First-principles data

Calculations on ZnO (space group P63mc) (wurtzite structure, in shear on (10-11) along [-12-10], other stresses relaxed) with r²SCAN yield a length of the most stretched Zn–O bond at 0% shear strain of 1.973 angstrom, a length of the most stretched Zn–O bond at 1.4% shear strain of 1.973 angstrom, a length of the most stretched Zn–O bond at 3.5% shear strain of 1.974 angstrom, a length of the most stretched Zn–O bond at 7% shear strain of 1.974 angstrom, a length of the most stretched Zn–O bond at 10.5% shear strain of 1.976 angstrom and a length of the most stretched Zn–O bond at 14% shear strain of 1.979 angstrom.